formula & symmetry & system & functional & result \\
\hline
La3Ni3Bi & Cmcm & - & r²SCAN+rVV10 & volume 23 Å³ per atom \\
half-Heusler ZrRuSb & - & - & r²SCAN & density 8.28 g/cm³; energy above competing phases 60 meV/atom; cohesive energy 5.49 eV/atom; states at Fermi level 1.32 per eV per atom \\
Mg4Te3Se & P-4m2 & (100) surface & r²SCAN+rVV10 & semilocal electron affinity 3.30 eV; semilocal ionisation energy 6.14 eV \\
rhombohedral Y$_{18}$Cu$_{6}$ZrSi$_{5}$S$_{42}$ & R3, rhombohedral & - & r²SCANh & formation energy -1.8 eV per atom \\